Computed values

Within HISS, an O dangling bond (backed by one Si) with added CH3 near the interface of SiO2 on Si(001) (model 2) (3.8 Å into the amorphous SiO2 from interface 2) (remark: one site in one model; its depth differs with its charge; the site was built around H, so may be tight; a lower structure may be missing; not checked against measurements) is found to have a passivation reaction energy (negative if exothermic) exchanging atoms with graphite and H2 molecules (Fermi level at mid-gap of Si) of -1.72 eV and a passivation reaction energy (negative if exothermic) from CH4, releasing 1/2 H2 (Fermi level at mid-gap of Si) of -0.27 eV.

Within DFT-r2SCAN, a fluorine–gallium defect pair (F$_\text{i}$–Ga$_\text{In}$) in cubic indium sesquioxide (energetically preferred configuration in each charge state) (remark: not checked against measurements) is found to have a transition level above valence band (0/-1) of 0.51 eV, a pressure coefficient of the transition level's height above the valence band (0/-1) of -7 meV/GPa and a pressure coefficient of the transition level's depth below the conduction band (0/-1) of 41 meV/GPa.

The reaction O-H* + ReF6 → O-ReF5* + HF (first ligand exchange) on α-cristobalite SiO$_{2}$(101) with 4.9 single Si-OH groups per nm² (1.63 nm² simulation cell) was studied in HSE06-D3(BJ)//r2SCAN+rVV10 with a ωB97M-V cluster correction (remark: not checked against measurements), where its adsorption energy before reaction (negative if bound) equals -0.35 eV, its reaction energy (from the separated reactants to the separated products) equals -0.47 eV, its reaction energy (from the separated reactants to the adsorbed products, before desorption) equals -0.32 eV and its desorption energy of the gaseous product equals -0.15 eV.

Within optB88-vdW on rev-vdW-DF2 geometries, an ordered monolayer of the amine C12H27N (R-NH2 → RNH2*, R = dodecyl) on pristine (0001) facet of Re (molecules packed at 3.81 per nm², 1 to a cell) (remark: not checked against measurements; noisy by about 0.05 eV) is found to have a work function of the uncoated surface of 5.26 eV.

Within LAK with a full core hole on r2SCAN geometries, an O atom (neighbours In at 2.12 Å (which has 6 O), In at 2.14 Å (5 O), In at 2.15 Å (6 O)) in amorphous InGaZnO4 of low density (5.24 g/cm³) (defect-free, quenched sample 8, 1 eV broadening, energy scale calibrated to ZnO's measured peak) (remark: not checked against measurements; a learned potential made the glass) is found to have a peak cross-section of the O K-edge absorption (1st of 2 peaks) of 0.87 Mb and a peak cross-section of the O K-edge absorption (2nd of 2 peaks) of 0.94 Mb.

A vacancy–tungsten defect pair (Vac$_\text{O}$–W$_\text{Hf}$) in baddeleyite-type hafnium dioxide (on O bonded to 4 Hf at 2.20 Å on average, magnetization 1 μB per cell at charge +1 and 2 μB per cell at charge 0) was studied in DD-r2SCAN (remark: such barriers missed their lab check, and real ones can be far lower), where its classical capture barrier from the configuration-coordinate curves (electron capture at charge +1) equals 0.79 eV and its Marcus capture barrier (electron capture at charge +1) equals 0.74 eV.

The O atom (of those within 4 Å) whose 1s level changes most at an O vacancy (charge 0) in amorphous GaZnO_x (Ga/Zn = 1/2) was studied in r2SCAN with a full core hole (remark: such values missed their lab check; a learned potential made the glass; some sites include a lasting rearrangement of the glass), where its onset of the O K-edge absorption (where the cross-section reaches 0.25 Mb, with 1 eV broadening, calibrated to ZnO's measured peak, mean over 28 sites) equals 532.08 eV, its onset of the O K-edge absorption (where the cross-section reaches 0.25 Mb, with 1 eV broadening, calibrated to ZnO's measured peak, lowest of 28 sites) equals 531.26 eV, its onset of the O K-edge absorption (where the cross-section reaches 0.25 Mb, with 1 eV broadening, calibrated to ZnO's measured peak, highest of 28 sites) equals 533.33 eV, its scatter (1σ) of the onset of the O K-edge absorption (over 28 sites) equals 0.47 eV, its onset of the O K-edge absorption (where the cross-section reaches 0.25 Mb, with 1 eV broadening, calibrated to ZnO's measured peak, mean over the 6 sites where it's bonded to 2 Ga and 1 Zn) equals 532.45 eV and its onset of the O K-edge absorption (where the cross-section reaches 0.25 Mb, with 1 eV broadening, calibrated to ZnO's measured peak, mean over the 5 sites where it's bonded to 1 Ga and 2 Zn) equals 532.12 eV.

A surface Si atom (bonded to 3 Si, and to F of the adsorbate; 2.0 Å below the adsorbate-free surface's top heavy atom) beside reacted ClF3 (split into ClF (with no bond to the surface), CH3F (with CH3 from the slab, with no bond to the surface) and F (on Si)) on Si(111) surface with each topmost Si atom capped by one CH$_{3}$ (coverage 0.87 × 10¹⁴ cm⁻²) was studied in HSE06 ΔSCF on r2SCAN+rVV10 geometries (remark: other products may be lower), where its core-level Si 2p3/2 binding energy (from the vacuum level of the adsorbate-free surface, calibrated to one measured line) equals 104.35 eV and its core-level Si 2p3/2 binding-energy shift (relative to the substrate's own line) equals 1.20 eV.

amorphous gallium zinc oxide (2:1 Ga:Zn) with one O replaced by Cl (mean of the values at the individual sites) was studied in DD-PBE0 (remark: a learned potential made the glass; not checked against measurements; a lower hop is often missed; one hop doesn't show how mobile it is), where its lowest single-hop barrier (charge +1, Cl moves to another place) equals 1.82 eV.

aniline adsorbed on AlN(10-10), with one F on each top Al and one H on each top N (molecularly adsorbed at 1.08 per nm²) was studied in rev-vdW-DF2//r2SCAN+rVV10 (remark: not checked against measurements), where its adsorption energy (negative if bound) equals -0.75 eV.

Within HSE06 on r2SCAN geometries, an O atom (bonded to 3 Ga; 3.29 Å from the defect) at an O vacancy (charge +2; the missing O was bonded to 3 Ga; nearest metals Ga at 2.0 Å, Ga at 2.2 Å, Ga at 2.6 Å, Ga at 3.1 Å and Ga at 3.4 Å) in amorphous Ga$_{2}$O$_{3}$ (a-Ga$_{2}$O$_{3}$) (remark: such values missed their lab check; a learned potential made the glass) is found to have a quadrupole coupling C_Q of ¹⁷O of 5.14 MHz.

CH$_{3}$OH on the (111) surface of iridium precovered with 9.7 oxygen atoms per nm² (periodic surface cell of 1.03 square nanometres) was studied in r2SCAN+rVV10//rev-vdW-DF2 (remark: the same calculation in rev-vdW-DF2 missed its lab check on clean surfaces; the layer rearranges into a higher form than its reference, and a lower one may exist; the search may have missed a lower arrangement of the layer), where its adsorption energy (negative if bound) equals -0.86 eV and its change in adsorption energy from the clean surface (positive if weaker) equals 0.04 eV.

A silicon–carbon defect pair (Si$_\text{N}$–C$_\text{N}$) in β-trisilicon tetranitride [P6$_{3}$/m] (energetically preferred configuration in each charge state) was studied in DFT-HSE06 (remark: not checked against measurements), where its lowest principal value of the elastic dipole (positive if it expands the crystal) (charge 0) equals 8.3 eV, its middle principal value of the elastic dipole (positive if it expands the crystal) (charge 0) equals 38.9 eV and its highest principal value of the elastic dipole (positive if it expands the crystal) (charge 0) equals 38.9 eV.

A vacancy–manganese defect pair (Vac$_\text{Ga}$–Mn$_\text{Ga}$) in gallium mononitride (charge -3, spin 2, about Cs symmetry, nucleus: Ga with 4 N at 1.87 to 1.97 Å, 3.14 Å from the atom with the most spin, mean of 2 alike) was studied in DFT-HSE06 (remark: may be spin-contaminated), where its quadrupole coupling eQVzz/h of ⁶⁹Ga equals -22.1 MHz, its field-gradient asymmetry η equals 0.34, its net spin on the atom (in its Voronoi cell) equals 0.016 electrons, its net s spin on the atom (in its PAW sphere) equals 0.008 electrons, its net p spin on the atom (in its PAW sphere) equals 0.013 electrons and its net d spin on the atom (in its PAW sphere) equals -0.002 electrons.

Within DFT (LDA), polar orthorhombic ZrO$_{2}$ (space group 29) with cation-site Zn at 3.12% and compensating O vacancies on 1.56% of the O sublattice ((111) layer, -2% biaxial strain, one quasi-random Zr$_{31}$ZnO$_{63}$ structure, lowest polarization-inversion path found with no constraint on the path, 32 formula units) (remark: not checked against measurements) is found to have a switching barrier of 15.1 meV per formula unit.

Within HSE06 + one-dimensional multiphonon theory, a nitrogen-on-oxygen substitution in alpha-aluminium oxide (net spin moment: 0 μB for charge +1, 1 μB for charge 0) (remark: the spin is unsure; a lower electronic state was found; one vibration describes it poorly; from an extrapolated curve; other routes probably dominate; such values missed their lab check badly, and real capture can be far faster) is found to have a direct multiphonon capture cross-section at 300 K (electron capture at charge +1) of 2.9e-15 cm², a direct multiphonon capture cross-section at 150 K (electron capture at charge +1) of 4e-15 cm², a direct multiphonon capture cross-section at 450 K (electron capture at charge +1) of 3.3e-15 cm², a direct multiphonon capture coefficient at 300 K (electron capture at charge +1) of 5.5e-08 cm³/s and an activation energy of the capture cross-section near 300 K (electron capture at charge +1) of 0.00 eV.

Within transition-state theory on HSE06-D3(BJ)//r2SCAN+rVV10 with a ωB97M-V cluster correction, the etch step (*Si)3CH + HF(g) → (*Si)3CF + H2(g) (HF replacing H) on 4H-SiC(000-1), with one H on each top C atom (0.98 nm² cell) (remark: r2SCAN+rVV10 missed its lab check on barriers; on the hexagonally stacked one of this polytype's two terraces) is found to have a log10 of the rate of crossing the barrier in s⁻¹ (from the gas at 1 Torr, per free site, 25 °C) of -63.5, a log10 of the rate of crossing the barrier in s⁻¹ (from the gas at 1 Torr, per free site, 250 °C) of -34.5, a log10 of the rate of crossing the barrier in s⁻¹ (from the gas at 1 Torr, per free site, 600 °C) of -18.9, a log10 of the rate constant of crossing the barrier in s⁻¹ (from the adsorbed state, 25 °C) of -57.5 and a log10 of the rate constant of crossing the barrier in s⁻¹ (from the adsorbed state, 250 °C) of -27.5.

Within r2SCAN+rVV10, a Si atom (bonded to 4 O) of intact adsorbed Si(OEt)4 on clean (010) face of orthorhombic NiSi (Pnma, shortest axis b) (coverage 0.44 × 10¹⁴ cm⁻²) (remark: the thin slab distorts; the surface is metastable, as it has a lower form) is found to have a shortest bond length Si-O of 1.61 Å, a longest bond length Si-O of 1.68 Å and a height above the adsorbate-free surface's top heavy atom of 2.7 Å.

Within PBEsol ΔSCF on r2SCAN geometries, gallium on the phosphorus site in gallium monophosphide (charge -2, atom: P with 4 Ga at 2.33 to 2.39 Å, 3.9 Å from the defect) (remark: such values missed their lab check, which had only other elements; one k-point can split like atoms by about 0.3 eV) is found to have a core-level P 2p binding-energy shift (relative to the perfect crystal) of -0.63 eV.

Within rev-vdW-DF2, PF$_{3}$/Rh(100) is found to have a zero-point energy change on adsorption of 0.05 eV, a net Bader charge on the adsorbate of 0.04 e, a work function change on adsorption (one adsorbate per 1.16 nm²) of 0.14 eV and a highest harmonic wavenumber of the adsorbate of 813 cm-1.

A vacancy–lanthanum defect pair (Vac$_\text{O}$–La$_\text{Zr}$) in ordered Hf$_{0.5}$Zr$_{0.5}$O$_{2}$ [Pc] (at an O site coordinated by 1 Hf and 2 Zr (mean distance 2.11 Å), magnetic moment 1 μB in charge state 0 and 0 μB in charge state -1) was studied in HISS (remark: this method missed its lab check), where its transition level above valence band (0/-1) equals 5.23 eV and its transition level below conduction band (0/-1) equals 1.26 eV.

Within PBEsol ΔSCF on r2SCAN+rVV10 geometries, a surface Ti atom (bonded to 8 Si, and to N of the adsorbate; 0.1 Å above the adsorbate-free surface's top heavy atom; one of 2 alike) beside reacted TiCp(NMe2)3 (split into C6H18N3Ti (on Si and Ti) and C5H5 (on Ti)) on bare C54-TiSi2(001) (coverage 0.64 per nm²) (remark: its lab check passed, but had no case like this; the thin slab distorts; the surface is metastable, as it has a lower form; its calibration, in a metal, may not carry over; other products may be lower) is found to have a core-level Ti 2p3/2 binding energy (from the Fermi level, calibrated to one measured line) of 454.04 eV.

the first intermediate in the aqueous cleavage of the Si-H bond of SiH3-H by water (helped by NH3) (3 further explicit waters, etchant at 1 mol/L, associative path; at this point: adduct) was studied in B3LYP-D4/C-PCM, where its Si-H distance (bond to the leaving group) equals 1.567 Å, its Si-O distance (new bond) equals 1.959 Å and its angle between the new bond and the bond to the leaving group equals 177 degrees.

Within transition-state theory on rev-vdW-DF2//r2SCAN+rVV10, the etch step (*Ge)(*GeH)2Ge• + COF2(g) → (*Ge)(*GeH)2GeF + COF(g) (the dangling bond taking F from COF2) on Ge(110) surface with each topmost Ge atom bonded to one H atom (lateral cell size: 1.36 nm²) (remark: r2SCAN+rVV10 missed its lab check on barriers; semilocal DFT tends to lower or remove radicals' barriers) is found to have a log10 of the rate of crossing the barrier in s⁻¹ (from the gas at 1 Torr, per free site, 25 °C) of -12.5, a log10 of the rate of crossing the barrier in s⁻¹ (from the gas at 1 Torr, per free site, 250 °C) of -5.8, a log10 of the rate of crossing the barrier in s⁻¹ (from the gas at 1 Torr, per free site, 600 °C) of -2.0, a log10 of the rate constant of crossing the barrier in s⁻¹ (from the adsorbed state, 25 °C) of -4.4 and a log10 of the rate constant of crossing the barrier in s⁻¹ (from the adsorbed state, 250 °C) of 3.0.